DFT results

* CsKAuP [P21/m]: DFT-r2SCAN shortest distance from Au to its first shell of neighbours 2.404 Å, longest distance from Au to its first shell of neighbours 2.404 Å
* Cs4AuHCl2 [P2/m]: DFT-HSE06 shortest distance from Au to its first shell of neighbours 3.581 Å, longest distance from Au to its first shell of neighbours 3.590 Å